L12 CdPt₃, in the unit cell of Pt₃Ag / r2SCAN / average nearest-neighbor distance 2.805 angstrom / ⟨d⟩ from the Cd site to its 12 NNs 2.805 angstrom
α-tungstic oxide [No. 129], [001], [110] shear strain component = +4.5% / HSE06 / average nearest-neighbor distance 1.807 angstrom / distance from O to its farthest first-shell neighbor 1.890 angstrom
O₃Ti [No. 182], in the unit cell of IrO₃ / r2SCAN / average nearest-neighbor distance 1.890 angstrom / ⟨d⟩ from the Ti site to its 6 NNs 1.890 angstrom
In4GaAsSb4 [Imm2], +2.4% biaxial strain in the (001) plane, other dimensions held / r2SCAN / average nearest-neighbor distance 2.786 angstrom / shortest Sb–neighbor distance in the first coordination shell 2.742 angstrom / distance from Sb to its farthest first-shell neighbor 2.862 angstrom
Tl2Pb2S3 [C2/m], +2% biaxial strain in the (001) plane, other dimensions held / r2SCAN+rVV10 / average nearest-neighbor distance 2.791 angstrom / shortest Tl–neighbor distance in the first coordination shell 2.944 angstrom / distance from Tl to its farthest first-shell neighbor 3.272 angstrom
Se₅Sn₆Te [No. 12], in the unit cell of Pb₆Se₅Te / r2SCAN / average nearest-neighbor distance 2.947 angstrom / ⟨d⟩ from the Sn site to its 6 NNs 3.123 angstrom
BaIn2Ga2 [I4/mmm], +3.6% biaxial strain in the (110) plane, other dimensions held / r2SCAN / average nearest-neighbor distance 2.950 angstrom / shortest Ba–neighbor distance in the first coordination shell 3.634 angstrom / distance from Ba to its farthest first-shell neighbor 3.809 angstrom
AlGaN₂ [No. 8], ε = +2.25% along [100], all other strain components zero / r2SCAN / average nearest-neighbor distance 1.914 angstrom / shortest N–neighbor distance in the first coordination shell 1.901 angstrom / distance from N to its farthest first-shell neighbor 1.975 angstrom
D019 Fe₃Sn [No. 194], (0001) plane strained biaxially by +2.4%, remaining dimensions unchanged / r2SCAN / average nearest-neighbor distance 2.574 angstrom / shortest Sn–neighbor distance in the first coordination shell 2.813 angstrom / distance from Sn to its farthest first-shell neighbor 2.824 angstrom
Al₂Br₆Pb [No. 146], in the unit cell of Ga₂PbBr₆ / HSE06+D3 / average nearest-neighbor distance 2.446 angstrom / ⟨d⟩ from the Al site to its 4 NNs 2.395 angstrom
PbSi3CGe3 [Amm2], on the lattice of SnSi3CGe3 / PBEsol / average nearest-neighbor distance 2.234 angstrom / ⟨d⟩ from the Pb site to its 4 NNs 2.715 angstrom
C₂GaO₆Rb [No. 148], in the unit cell of RbAlC₂O₆ / r2SCAN / average nearest-neighbor distance 1.500 angstrom / ⟨d⟩ from the Ga site to its 6 NNs 1.958 angstrom
RbTlHfF6 [P312], on the lattice of CsTlHfF6 / r2SCAN / average nearest-neighbor distance 2.210 angstrom / ⟨d⟩ from the Rb site to its 6 NNs 3.008 angstrom
In2PbCl6 [R3], on the lattice of In2PbBr6 / r2SCAN / average nearest-neighbor distance 2.653 angstrom / avg. 1NN shell distance (Cl site) 2.794 angstrom
CaMg5Se6 [C2/m], +1% biaxial strain in the (100) plane, other dimensions held / r2SCAN / average nearest-neighbor distance 2.728 angstrom / shortest Ca–neighbor distance in the first coordination shell 2.890 angstrom / distance from Ca to its farthest first-shell neighbor 2.903 angstrom
CsBiN [C2/m], +2% biaxial strain in the (010) plane, other dimensions held / r2SCAN / average nearest-neighbor distance 2.568 angstrom / shortest Cs–neighbor distance in the first coordination shell 3.381 angstrom / distance from Cs to its farthest first-shell neighbor 3.381 angstrom
CdMg₂PtSr [No. 107], in the unit cell of SrMg₂PtIn / r2SCAN / average nearest-neighbor distance 2.840 angstrom / ⟨d⟩ from the Cd site to its 5 NNs 2.957 angstrom
PbRb₂S₃SeTh [No. 6], in the unit cell of K₂ThPbSeS₃ / r2SCAN / average nearest-neighbor distance 2.931 angstrom / ⟨d⟩ from the Rb site to its 6 NNs 3.303 angstrom
HfMoSe3Te [P3m1], on the lattice of TiMoSe3Te / r2SCAN+rVV10 / average nearest-neighbor distance 2.615 angstrom / ⟨d⟩ from the Hf site to its 6 NNs 2.630 angstrom
HfO₄Pb [No. 113], in the unit cell of HfSnO₄ / r2SCAN / average nearest-neighbor distance 2.051 angstrom / ⟨d⟩ from the Pb site to its 6 NNs 2.116 angstrom
C₅Zr₄ [No. 87], in the unit cell of Ti₄C₅ / r2SCAN / average nearest-neighbor distance 2.115 angstrom / ⟨d⟩ from the Zr site to its 6 NNs 2.152 angstrom
In₅Ni₆Sn [No. 155], [0001], [11̄00] shear strain component = +1.5% / r2SCAN / average nearest-neighbor distance 2.555 angstrom / shortest Sn–neighbor distance in the first coordination shell 2.569 angstrom / distance from Sn to its farthest first-shell neighbor 2.596 angstrom
CaS₃ (calcium trisulfide) [No. 41], in the unit cell of SrS₃ / r2SCAN / average nearest-neighbor distance 2.297 angstrom / ⟨d⟩ from the Ca site to its 9 NNs 3.164 angstrom
Ge₃Si₄Sn [No. 8], (001) plane strained biaxially by -3%, remaining dimensions unchanged / PBEsol / average nearest-neighbor distance 2.362 angstrom / shortest Ge–neighbor distance in the first coordination shell 2.324 angstrom / distance from Ge to its farthest first-shell neighbor 2.576 angstrom
Ag₂MgSe₄Ti [No. 82], [110], [001] shear strain component = +0.75% / PBEsol / average nearest-neighbor distance 2.469 angstrom / shortest Ti–neighbor distance in the first coordination shell 2.394 angstrom / distance from Ti to its farthest first-shell neighbor 2.395 angstrom
B2PSb [P-4m2], +3.38% shear strain between [110] and [001] / PBEsol / average nearest-neighbor distance 2.049 angstrom / shortest Sb–neighbor distance in the first coordination shell 2.196 angstrom / distance from Sb to its farthest first-shell neighbor 2.222 angstrom
F₆InPV [No. 143] / r2SCAN (remark: doubtful: two programs disagree under PBEsol) / average nearest-neighbor distance 1.850 angstrom / length of lattice vector a 5.767 angstrom / lattice parameter c 6.531 angstrom / ⟨d⟩ from the P site to its 3 NNs 1.626 angstrom
CuCNS [P63mc], +5.4% shear strain between [0001] and [1-100] / r2SCAN / average nearest-neighbor distance 1.469 angstrom / shortest Cu–neighbor distance in the first coordination shell 1.885 angstrom / distance from Cu to its farthest first-shell neighbor 1.885 angstrom
Hg3SeTe2 [Imm2], on the lattice of Cd3SeTe2 / r2SCAN / average nearest-neighbor distance 2.725 angstrom / ⟨d⟩ from the Hg site to its 4 NNs 2.780 angstrom
CaPtSe6 [P-1], on the lattice of BaPtSe6 / PBEsol / average nearest-neighbor distance 2.523 angstrom / ⟨d⟩ from the Ca site to its 8 NNs 3.270 angstrom
Be₂BiGe₂Sb₃ [No. 5], in the unit cell of Be₂Si₂BiSb₃ / r2SCAN / average nearest-neighbor distance 2.478 angstrom / ⟨d⟩ from the Ge site to its 4 NNs 2.651 angstrom
As₂BaO₈Pt [No. 12] / r2SCAN (remark: doubtful: two programs disagree under PBEsol) / average nearest-neighbor distance 1.805 angstrom